Sc3PtGa2Al3 [P-62m], Zr substituting for Sc, 1 in 9 by HSE → ΔE_sub 0.24 eV
InSb₂O₄Br [P4/mmm, No. 123], Br-site I (I_Br), site fraction 1/4 by HSE (remark: doubtful: it includes the strain energy of another functional's geometry) → ΔE_sub 0.69 eV
ordered Zr₀.₅Ti₀.₅TaSi₄ [Pmm2, No. 25], Ti-site Pb (Pb_Ti), site fraction 1/4 by SevenNet-0 (machine-learned potential) → ΔE_sub 4.54 eV
BaGa4O7 [Pmn21], Ge substituting for Ga (site 2 of 2), 1 in 16 by r²SCAN → ΔE_sub 2.46 eV
4H(a)-TaSe₂, Se-site Bi (Bi_Se) (site 3 of 4), site fraction 1/24 by HSE06+D3(BJ) (remark: doubtful: it includes the strain energy of another functional's geometry) → ΔE_sub 2.27 eV
C11b AlCr₂ [I4/mmm, No. 139], Al-site Ge (Ge_Al), site fraction 1/9 by MACE-MPA-0 (machine-learned potential) → ΔE_sub 0.19 eV
OsHfP [P31m, No. 157], P-site As (As_P) (next to 6 Hf and 3 Os), site fraction 1/9 by MACE-MPA-0 (machine-learned potential) → ΔE_sub 0.93 eV
Hf6PdAs2 [P31m], Ta substituting for Hf (4-fold site), 1 in 18 by PET-OMAD-S (machine-learned potential) → ΔE_sub 0.52 eV
CdAs₂ [I4₁22, No. 98], Cd-site Zn (Zn_Cd), site fraction 1/8 by HSE (remark: doubtful: it includes the strain energy of another functional's geometry) → ΔE_sub 0.01 eV
ordered RbCuS₀.₅Te₀.₅ [Amm2, No. 38], S-site N (N_S), site fraction 1/6 by HSE → ΔE_sub 4.21 eV
CsCl-type InRh [Pm3̄m, No. 221], In-site Sb (Sb_In), site fraction 1/16 by r²SCAN → ΔE_sub 0.99 eV
FeSi2 [P4/mmm], Pb substituting for Si, 1 in 16 by HSE → ΔE_sub 3.31 eV